{"compound": "double perovskite RuLa2LiO6", "system": "(001) biaxial strain, ε = +2.4%", "method": "r2SCAN+rVV10", "strong optical absorption onset E_onset at 10 μm⁻¹ [eV]": 2.339, "reflectance at 589 nm [%]": 24.62, "index of refraction at 589 nm": 2.965, "589 nm extinction coefficient": 0.115, "index of refraction at 193 nm": 2.254, "193 nm extinction coefficient": 1.138}